Calculated properties

Calculations on an Au atom occupying a Mg lattice site in rutile MgF$_{2}$ (P4$_{2}$/mnm, tetragonal) with DD-RSH-CAM yield a d$_{min}$(Au–F), q = +2 of 1.87 Å, a displacement of Au from the lattice site in charge state +2 of 0.01 Å, a d$_{min}$(Au–F), q = +1 of 2.05 Å, a displacement of Au from the lattice site in charge state +1 of 0.00 Å, a d$_{min}$(Au–F), q = 0 of 2.09 Å and a displacement of Au from the lattice site in charge state 0 of 0.00 Å.